First-principles data

| Crystal | Space group | System | Functional | Remark | Barrier to splitting gaseous CO in RPBE [eV] | Barrier to splitting adsorbed CO in RPBE [eV] | Transition-state energy for splitting CO in RPBE [eV] | Energy of CO's fragments side by side in RPBE [eV] |
|---|---|---|---|---|---|---|---|---|
| Mg2Fe3Ni9P7 | P-6, no. 174 | (12-31) surface | RPBE | on the P side of (12−31), C next to Fe and Ni, O to Mg and P | 0.84 | 2.66 | 0.84 | -0.70 |